Task: estimate the DFT (LDA) result for parallel-aligned 2L GaSe under interlayer sliding from AbbA-BccB to AbbA-CaaC stacking (biaxial strain of -2%, stacking sequence read from the bottom up, capital letters denote anions) (remark: not checked against measurements).
Answer: lattice constant (fixed at the lone layer's with this strain) 3.632 Å, change in the electrostatic potential step (vacuum above minus below) 58.0 mV, switchable 2D polarization (half the magnitude of the change in the vertical dipole per area) 0.257 pC/m, sliding barrier 12.55 meV per unit cell, sliding barrier per area 1.099 meV/Å² and peak interlayer shear stress 268 MPa

Q: What does optB86b-vdW give for a bilayer of MoSiGeN4 (N-Si-N-Mo-N-Ge-N from the bottom) on MoSi2N4 sliding from AbBcBbA BaAcAaB to AbBcBbA CbBaBbC stacking (stacking written from the bottom layer up, anion sites capitalized, lattice mismatch fully accommodated by strain) (remark: not checked against measurements)?
A: The lattice constant is 2.927 Å, the change in the electrostatic potential step (vacuum above minus below) is -0.2 mV, the switchable 2D polarization (half the magnitude of the change in the vertical dipole per area) is 0.001 pC/m and the peak interlayer shear stress (out of AbBcBbA BaAcAaB stacking) is 1188 MPa.

Q: What does r²SCAN+rVV10 give for a parallel bilayer of GaS sliding from AbbA BccB to AbbA CaaC stacking (at +2% biaxial strain, sites lettered from the bottom, anions in capitals) (remark: not checked against measurements)?
A: The lattice constant (fixed at the lone layer's with this strain) is 3.648 Å, the change in the electrostatic potential step (vacuum above minus below) is 9.5 mV, the switchable 2D polarization (half the magnitude of the change in the vertical dipole per area) is 0.042 pC/m, the interlayer binding energy is 15.04 meV/Å², the sliding barrier is 14.95 meV per unit cell and the sliding barrier per area is 1.297 meV/Å².

Task: estimate the r²SCAN+rVV10 result for a bilayer of PtSSe (S-Pt-Se from the bottom) sliding from AbC AbC to AbC BcA stacking (stacking listed bottom to top, anions in uppercase).
Answer: lattice constant (fixed at the lone layer's) 3.607 Å

Task: estimate the rev-vdW-DF2 result for a bilayer of HfSSe (Se-Hf-S from the bottom) on HfSSe (S-Hf-Se from the bottom) sliding from AbC AbC to AbC BcA stacking (stacking listed bottom to top, anions in uppercase) (remark: not checked against measurements).
Answer: lattice constant (fixed at the lone layer's) 3.675 Å

Q: What does r²SCAN+rVV10 give for MoSSe bilayer undergoing AbA BcB → AbA CaC interlayer sliding, layers S-Mo-Se (lower) and Se-Mo-S (upper) counted from the bottom (biaxial strain of +4%, stacking sequence read from the bottom up, capital letters denote anions) (remark: not checked against measurements)?
A: The lattice constant (fixed at the lone layer's with this strain) is 3.365 Å, the magnitude of the electrostatic potential step across a lone MoSSe layer on this lattice is 0.704 V, the change in the electrostatic potential step (vacuum above minus below) is 99.5 mV, the switchable 2D polarization (half the magnitude of the change in the vertical dipole per area) is 0.440 pC/m, the interlayer binding energy is 20.29 meV/Å² and the sliding barrier is 16.09 meV per unit cell.

Q: What does DFT (LDA) give for an antiparallel bilayer of MoGe2N4 sliding from AbBcBbA BaAcAaB to AbBcBbA CbBaBbC stacking (stacking listed bottom to top, anions in uppercase) (remark: not checked against measurements)?
A: The lattice constant (fixed at the lone layer's) is 2.979 Å, the sliding barrier (out of AbBcBbA BaAcAaB stacking) is 47.39 meV per unit cell, the sliding barrier per area (out of AbBcBbA BaAcAaB stacking) is 6.167 meV/Å², the sliding barrier (out of AbBcBbA CbBaBbC stacking) is 0.60 meV per unit cell and the peak interlayer shear stress (out of AbBcBbA BaAcAaB stacking) is 1273 MPa.

Q: What does r²SCAN+rVV10 give for a bilayer of GaSe-type In2SSe (Se-In-In-S from the bottom) on GaSe-type In2SSe (S-In-In-Se from the bottom) sliding from AbbA BaaB to AbbA CbbC stacking (stacking listed bottom to top, anions in uppercase) (remark: not checked against measurements)?
A: The lattice constant (fixed at the lone layer's) is 3.930 Å, the magnitude of the electrostatic potential step across a lone GaSe-type In2SSe layer on this lattice is 0.173 V, the interlayer binding energy (in AbbA BaaB stacking) is 14.93 meV/Å², the sliding barrier (out of AbbA BaaB stacking) is 17.81 meV per unit cell, the sliding barrier per area (out of AbbA BaaB stacking) is 1.332 meV/Å² and the sliding barrier (out of AbbA CbbC stacking) is 14.53 meV per unit cell.